Computed values

| Crystal | Space group | Case | Functional | Remark | Lowest optical-branch frequency at the BZ center (negative for an imaginary mode) [cm⁻¹] |
|---|---|---|---|---|---|
| 3R-NbS$_2$ | #160 | - | GFN1-xTB (tight binding) | doubtful: it relaxed to a cell whose proportions differ from the given one's by over 8% | 154.9 |
| InGa4As2Sb3 | R3m | -0.75% uniaxial strain along [0001] | r²SCAN | - | 34.02 |